Simulation summary

With rev-vdW-DF2, we obtain for trigonal NbS2Se2Sn (P3m1, trigonal) an electronic DOS in a window of about ±0.2 eV centered on the Fermi energy of 0.403 states/eV per atom.
With r2SCAN meta-GGA, we obtain for trigonal C2InV (P3m1, trigonal) (+2% [0001] uniaxial strain, lateral dimensions fixed) (remark: doubtful) an electronic DOS in a window of about ±0.2 eV centered on the Fermi energy of 0.322 states/eV per atom.
Calculations on Fe3CoPt2 (P3m1) with BLYP yield an electronic DOS in a window of about ±0.2 eV centered on the Fermi energy of 1.097 states/eV per atom, a spin polarisation in the vicinity of the Fermi level of -65.73 % and a highest spin magnetic moment among all atomic sites of 2.803 μ_B.
Calculations on trigonal MoSe2Te2Ti (P3m1, trigonal) (at the lattice parameters of WMoSe2Te2) with PBE+D3(BJ) yield an electronic DOS in a window of about ±0.2 eV centered on the Fermi energy of 0.423 states/eV per atom.
Calculations on rhombohedral C2O3Zr5 (R-3m, rhombohedral) (at the lattice parameters of Zr5C2N3) with DFT-LDA yield an electronic DOS in a window of about ±0.2 eV centered on the Fermi energy of 0.403 states/eV per atom.
With GGA-PBEsol, we obtain for tetragonal Ag3Al5 (P4/mmm, tetragonal) ((001) biaxial strain, ε = +1%) an electronic DOS in a window of about ±0.2 eV centered on the Fermi energy of 0.343 states/eV per atom, an E_strained − E_unstrained of 1.826 meV per atom and a direction-averaged in-plane stress σip (positive for tension) of 1.728 GPa.
Calculations on orthorhombic AlMo2W (Ama2, orthorhombic) (uniaxially strained by -1.2% along [001]) with DFT-LDA yield an electronic DOS in a window of about ±0.2 eV centered on the Fermi energy of 0.440 states/eV per atom.
With GGA-PBEsol, we obtain for tetragonal InPbPt5 (P4/mmm, tetragonal) an electronic DOS in a window of about ±0.2 eV centered on the Fermi energy of 0.464 states/eV per atom.
Calculations on orthorhombic CGe2Si (Pmm2, orthorhombic) (uniaxially strained by -2% along [010]) with RPBE yield an electronic DOS in a window of about ±0.2 eV centered on the Fermi energy of 0.236 states/eV per atom and an average Fermi velocity of 9.133 10⁵ m/s.
Calculations on orthorhombic CSiSnTa (Pmm2, orthorhombic) (at the lattice parameters of GeSiCSn) with GGA-PBE yield an electronic DOS in a window of about ±0.2 eV centered on the Fermi energy of 0.661 states/eV per atom and an average Fermi velocity of 2.987 10⁵ m/s.
With optB86b-vdW, we obtain for orthorhombic Cu2TiZr (Amm2, orthorhombic) ((100) biaxial strain, ε = +1.6%) an electronic DOS in a window of about ±0.2 eV centered on the Fermi energy of 1.163 states/eV per atom and an average Fermi velocity of 1.972 10⁵ m/s.
Calculations on cubic BaBiO3 (barium bismuthate) (Pm-3m, cubic) (geometry optimized from trigonal R32) with GGA-PBEsol yield an electronic DOS in a window of about ±0.2 eV centered on the Fermi energy of 0.162 states/eV per atom and a relative total energy (Fm-3m phase taken as zero) of 0.54 meV per atom.
Calculations on orthorhombic N5NbZr4 (Immm, orthorhombic) with LDA (VWN) yield an electronic DOS in a window of about ±0.2 eV centered on the Fermi energy of 0.371 states/eV per atom.
With DFT-LDA, we obtain for hexagonal GePt2 (P6_3/mmc, hexagonal) (at 15 gigapascals) an electronic DOS in a window of about ±0.2 eV centered on the Fermi energy of 0.646 states/eV per atom.
Calculations on hexagonal N3NbV2 (P-6, hexagonal) ((0001) biaxial strain, ε = +2.25%) with GGA-PBEsol yield an electronic DOS in a window of about ±0.2 eV centered on the Fermi energy of 0.267 states/eV per atom, an E_strained − E_unstrained of 20.52 meV per atom and a direction-averaged in-plane stress σip (positive for tension) of 14.59 GPa.
Calculations on V2O3 (R-3m) with TPSS yield an electronic DOS in a window of about ±0.2 eV centered on the Fermi energy of 0.405 states/eV per atom.
With GGA-PBEsol, we obtain for C11b tungsten disilicide an electronic DOS in a window of about ±0.2 eV centered on the Fermi energy of 0.089 states/eV per atom.
Calculations on monoclinic NiPt2Si4Ti (Pm, monoclinic) (uniaxially strained by +1% along [010]) with GGA-PBE yield an electronic DOS in a window of about ±0.2 eV centered on the Fermi energy of 0.565 states/eV per atom, an E_strained − E_unstrained of 0.464 meV per atom and a uniaxial stress σ (positive in tension) of 0.975 GPa.
As measured, Mg (P63/mmc) has a shear modulus of 17 GPa (298 K, annealed) and a Young's modulus of 45 GPa (soft). With DFT-LDA, we obtain for cubic Mg (magnesium) (Fm-3m, cubic) an electronic DOS in a window of about ±0.2 eV centered on the Fermi energy of 0.476 states/eV per atom, an average Fermi velocity of 11.04 10⁵ m/s, a shear modulus (VRH average) of 15.64 GPa, a VRH Young's modulus of 41.44 GPa, an elastic stiffness constant C11 of 49.31 GPa and an elastic stiffness constant C12 of 34.58 GPa.
With WC, we obtain for orthorhombic B2CoNi2Pt (Fmm2, orthorhombic) an electronic DOS in a window of about ±0.2 eV centered on the Fermi energy of 0.637 states/eV per atom, a spin polarisation in the vicinity of the Fermi level of -9.58 % and a highest spin magnetic moment among all atomic sites of 0.879 μ_B.
Calculations on orthorhombic HfO4V (Cmmm, orthorhombic) (uniaxially strained by -0.8% along [100]) with GGA-PBE yield an electronic DOS in a window of about ±0.2 eV centered on the Fermi energy of 0.488 states/eV per atom, a spin polarisation in the vicinity of the Fermi level of 100 %, a highest spin magnetic moment among all atomic sites of 1.039 μ_B, an E_strained − E_unstrained of 0.498 meV per atom and a uniaxial stress σ (positive in tension) of -2.626 GPa.
Calculations on Cr3Mn3Ge2 (P-6m2) with r2SCAN meta-GGA (remark: doubtful) yield an electronic DOS in a window of about ±0.2 eV centered on the Fermi energy of 0.609 states/eV per atom, a spin polarisation in the vicinity of the Fermi level of -4.34 % and a highest spin magnetic moment among all atomic sites of 2.168 μ_B.
Calculations on cubic C4Hf3W (Pm-3m, cubic) with GGA-PBE yield an electronic DOS in a window of about ±0.2 eV centered on the Fermi energy of 0.300 states/eV per atom.
With GGA-PBEsol, we obtain for LaGe2 (I4/mmm) an electronic DOS in a window of about ±0.2 eV centered on the Fermi energy of 0.514 states/eV per atom, an average Fermi velocity of 6.148 10⁵ m/s, a directionally averaged bare plasma frequency of 4.996 eV, an ωp (basal plane) of 4.770 eV, a c-axis unscreened plasma energy of 5.419 eV and a product of resistivity and electron mean free path, averaged over directions of 14.88 10⁻¹⁶ Ω m².